Simulation summary

We ran TPSS on ordered Mg$_{0.5}$Zn$_{0.5}$O (Cm) (remark: doubtful: it includes the strain energy of another functional's geometry) and found that its E$_{rel}$ (reference: Cm ordering, 56% unlike pairs) is 0.676 meV atom⁻¹.